First-principles data

gaseous CF3CF=CHF, name: (Z)-1,2,3,3,3-pentafluoropropene by B2GP-PLYP-D3(BJ)//ωB97X-D3(BJ) => first vertical ionization energy 11.07 eV, AIE 10.53 eV
gaseous Ir(N2), name: (dinitrogen)iridium by B2GP-PLYP-D3(BJ)//ωB97X-D3(BJ) (remark: not checked against measurements) => first vertical ionization energy 8.40 eV, AIE 8.38 eV, vertical EA 1.15 eV
gaseous SnCl3(NiPr2), name: trichloro(diisopropylamido)tin by r2SCAN-D4//ωB97X-D3(BJ) (remark: not checked against measurements) => first vertical ionization energy 8.21 eV, vertical EA 0.57 eV, adiabatic electron affinity (EA_a) 2.04 eV, vertical detachment energy (VDE) of the anion 3.10 eV
gaseous C5Me5, name: pentamethylcyclopentadienyl radical by CCSD(T)//ωB97X-D3(BJ) (remark: not checked against measurements) => first vertical ionization energy 7.17 eV, vertical EA 1.09 eV, vertical detachment energy (VDE) of the anion 1.51 eV
gaseous Rh(C5Me5)(C2H4), name: (ethylene)(pentamethylcyclopentadienyl)rhodium by r2SCAN-D4//ωB97X-D3(BJ) (remark: not checked against measurements) => first vertical ionization energy 6.09 eV, AIE 5.82 eV, vertical EA 0.39 eV, adiabatic electron affinity (EA_a) 0.79 eV, vertical detachment energy (VDE) of the anion 1.06 eV
gaseous AlH(SiMe3), name: hydrido(trimethylsilyl)aluminium by r2SCAN-D4//ωB97X-D3(BJ) (remark: not checked against measurements) => first vertical ionization energy 6.89 eV, AIE 6.17 eV, vertical EA 0.79 eV, adiabatic electron affinity (EA_a) 1.08 eV, vertical detachment energy (VDE) of the anion 1.44 eV
gaseous GaMe2(NMe2), name: (dimethylamido)dimethylgallium by r2SCAN-D4//ωB97X-D3(BJ) (remark: this method's mean absolute error is over its lab check's limit) => first vertical ionization energy 7.69 eV
gaseous W(OH), name: hydroxotungsten by B2GP-PLYP-D3(BJ)//ωB97X-D3(BJ) (remark: not checked against measurements; a ground state's spin is unsure) => first vertical ionization energy 7.40 eV, AIE 7.35 eV, vertical EA 0.66 eV, adiabatic electron affinity (EA_a) 0.79 eV
gaseous W(CO)5(CNMe), name: pentacarbonyl(methyl isocyanide)tungsten by B2GP-PLYP-D3(BJ)//ωB97X-D3(BJ) (remark: not checked against measurements) => first vertical ionization energy 7.74 eV, AIE 7.68 eV
gaseous TiCp(NH2)2, name: diamido(cyclopentadienyl)titanium by ωB97M-V//ωB97X-D3(BJ) (remark: not checked against measurements) => first vertical ionization energy 6.46 eV, AIE 6.36 eV, adiabatic electron affinity (EA_a) 0.00 eV, vertical detachment energy (VDE) of the anion 0.32 eV
gaseous B(vinyl)2, name: divinylboron by PBE0-D3(BJ)//ωB97X-D3(BJ) (remark: not checked against measurements) => first vertical ionization energy 6.49 eV, AIE 6.44 eV, vertical EA 0.17 eV, adiabatic electron affinity (EA_a) 0.59 eV, vertical detachment energy (VDE) of the anion 0.91 eV
gaseous InCl2(Me-amd), name: dichloro(N,N'-dimethylacetamidinato)indium by r2SCAN-D4//ωB97X-D3(BJ) (remark: not checked against measurements) => first vertical ionization energy 8.27 eV, AIE 7.89 eV, adiabatic electron affinity (EA_a) 1.21 eV, vertical detachment energy (VDE) of the anion 2.49 eV
gaseous ZrCl(OMe), name: chloro(methoxo)zirconium by ωB97M-V//ωB97X-D3(BJ) (remark: not checked against measurements; a ground state's spin is unsure; not a one-electron transition, so may not be a spectrum's first strong band) => first vertical ionization energy 6.68 eV
gaseous SiH2(C2H4), name: (ethylene)dihydridosilicon by PBE0-D3(BJ)//ωB97X-D3(BJ) (remark: not checked against measurements) => first vertical ionization energy 9.18 eV, AIE 8.31 eV
gaseous SiCl3(NH3), name: amminetrichlorosilicon by B2GP-PLYP-D3(BJ)//ωB97X-D3(BJ) (remark: not checked against measurements) => first vertical ionization energy 7.84 eV, AIE 5.26 eV, vertical EA 1.19 eV, EA_ad (anion is a loosely bound fragment complex) 2.81 eV, vertical detachment energy of the anion (weakly bound fragments) 3.95 eV
gaseous PdO2, name: palladium dioxide by PBE0-D3(BJ)//ωB97X-D3(BJ) (remark: not checked against measurements; a ground state's spin is unsure) => first vertical ionization energy 10.13 eV, AIE 10.12 eV, adiabatic electron affinity (EA_a) 2.89 eV, vertical detachment energy (VDE) of the anion 2.90 eV